Simulation summary

compound; space group; case; theory; result
SnGeSSe; Pmc2_1; -; HSE06@PBE; calculated band gap 0.95 eV
GeI2; -; 2D sheet; DFT-LDA; mean electron effective mass 0.21 m_e